Crystal; Space group; Functional; Absorption of a small sphere in water (400 to 700 nm) [μm²/μm³]; Absorption of a small sphere in water (700 to 1350 nm) [μm²/μm³]
Ca2Ni2Si; Immm; r2SCAN; 24; 4.4
Y3Ga4Al7; C2/m; r2SCAN; 10; 3.4